3C-SiC (space group F-43m), Mn substituting for Si (Mn_Si), 3C polytype, charge 0, spin 3/2, about Cs symmetry, nucleus: Si with 4 C at 1.87 to 1.89 Å, 3.12 Å from the atom with the most spin, mean of 2 alike by hybrid DFT (HSE06) => net spin within the atom's Voronoi cell 0.020 electrons, integrated s spin density inside the atomic PAW sphere 0.005 electrons, p-orbital spin population in the atom's PAW sphere 0.009 electrons
ordered Hf0.5Zr0.5O2 (space group Pc), W substituting for Hf (W_Hf), polar orthorhombic phase, Hf and Zr in alternate (001) planes, charge -1, spin 3/2, about C1 symmetry, nucleus: Hf with 7 O at 2.04 to 2.24 Å, 3.42 Å from the atom with the most spin by hybrid DFT (HSE06) => net spin within the atom's Voronoi cell 0.006 electrons, integrated d spin density inside the atomic PAW sphere 0.005 electrons
monoclinic HfO2 (space group P21/c), Lu substituting for Hf adjacent to Al substituting for Hf (Lu_Hf–Al_Hf), charge -1, spin 1/2, about C1 symmetry, nucleus: Lu with 7 O at 2.13 to 2.57 Å, part of the defect, 2.57 Å from the atom with the most spin by DD-PBE0 on HSE06 geometries (remark: this charge is never the stable one) => net spin within the atom's Voronoi cell 0.009 electrons
rutile TiO2 (space group P42/mnm), Cr on Ti's site, charge 0, spin 1, about C2 symmetry, nucleus: Ti with 6 O at 1.90 to 2.01 Å, 2.93 Å from the atom with the most spin, mean of 2 alike by r2SCAN on HSE06 geometries => net spin within the atom's Voronoi cell 0.011 electrons
diamond cubic Si, substitutional Ag (Ag_Si), charge +1, spin 1, about Cs symmetry, nucleus: Si with 3 Si at 2.33 to 2.35 Å and 1 Ag at 2.49 Å, with the most spin by PBEsol on HSE06 geometries (remark: the ground state is unsure) => net spin within the atom's Voronoi cell 0.249 electrons